Calculations on Sn on Hf's site next to interstitial Cu in monoclinic HfO2 (space group P21/c) (charge +1, atom: Cu with 4 O at 1.92 to 2.41 Å, 1 Sn at 2.54 Å and 3 Hf at 2.68 to 2.82 Å, part of the defect) with PBEsol ΔSCF on r2SCAN geometries (remark: such values missed their lab check, which had only other elements) yield a core-level Cu 2p binding-energy shift (relative to Cu on Hf's site at charge -3) of 2.91 eV.